## α-cristobalite SiO2(101) slab terminated by 4.9 single Si–OH groups per nm² of surface, etch step (*O)3ZrF + H2O(g) → (*O)2ZrF(OH)···*OH (H2O adding across the Zr-O back bond; Zr in place of the reacting Si atom), 1.63 nm² slab model
HSE06-D3(BJ)//r2SCAN+rVV10 with a ωB97M-V cluster correction results
remark: not checked against measurements
adsorption energy before reaction (negative if bound): -1.06 eV
reaction energy (from the separated reactants to the product): -0.33 eV

## Cl/Si(100)-(2×1) with Cl-Si-Si-Cl dimers, etch step (*Si)2(*SiCl)CCl + HCl(g) → (*Si)(*SiCl)CHCl + *SiCl (HCl breaking the C-Si back bond; C in place of the reacting Si atom), 1.18 nm² slab model
r2SCAN+rVV10 results
remark: not checked against measurements
adsorption energy before reaction (negative if bound): -0.17 eV
reaction energy (from the separated reactants to the product): -0.24 eV